Crystal, System, Theory, Remark, Result
pristine Mo(110), "C atom (bonded to 3 H and C; one of 3 alike) of intact adsorbed GaEt3, surface concentration Γ = 0.89 nm⁻²", r2SCAN ΔSCF on r2SCAN+rVV10 geometries, "not checked against measurements; at best metastable, as a reacted form is lower", "C 1s core-electron binding energy shift (ΔCEBE) from C bonded to 3 H and C in an isolated GaEt3 molecule, with the adsorbate-free slab's work function added -1.06 eV; initial-state part of the C 1s shift (relative to C bonded to 3 H and C in gaseous GaEt3, after adding the adsorbate-free surface's work function) 1.13 eV; final-state (screening) part of the C 1s shift (relative to C bonded to 3 H and C in gaseous GaEt3, after adding the adsorbate-free surface's work function) -2.19 eV"
"(2×2)-O/Ru(0001) (0.25 ML, hcp hollow)", "C atom (bonded to H, C and N; C-C 1.36 Å, C-N 1.38 Å) of intact adsorbed imidazole, surface concentration Γ = 0.99 nm⁻²", PBEsol ΔSCF on r2SCAN+rVV10 geometries, not checked against measurements, "core-level C 1s binding-energy shift (relative to C bonded to H, C and N in gaseous imidazole, 1.37 and 1.37 Å from its heavy neighbours, after adding the adsorbate-free surface's work function) -0.35 eV"
pristine W(110), "C atom (in C5H15N2Si; bonded to 3 H and N; one of 4 alike) of reacted SiMe2(NMe2)2 (split into C5H15N2Si (on W) and CH3 (on W)), surface concentration Γ = 0.88 nm⁻²", r2SCAN ΔSCF on r2SCAN+rVV10 geometries, "not checked against measurements; other products may be lower; the hole is probably overscreened in this small cell; a charge-transfer final state, so the main line may lie higher", "work-function-corrected C 1s BE shift (adsorbate-free surface Φ added) relative to C bonded to 3 H and N in gas-phase Me2Si(NMe2)2 0.00 eV; final-state (screening) part of the C 1s shift (relative to C bonded to 3 H and N in gaseous SiMe2(NMe2)2, after adding the adsorbate-free surface's work function) -1.49 eV"
α-cristobalite SiO2(101) surface with 4.9 single silanol groups per nm², "C atom (in a molecule with no bond to the surface; bonded to 3 H and C) of intact adsorbed SiMe3(OEt), surface concentration Γ = 0.61 nm⁻²", PBEsol ΔSCF on r2SCAN+rVV10 geometries, not checked against measurements, core-level C 1s binding-energy shift (relative to C bonded to 3 H and C in gaseous SiMe3(OEt)) -0.06 eV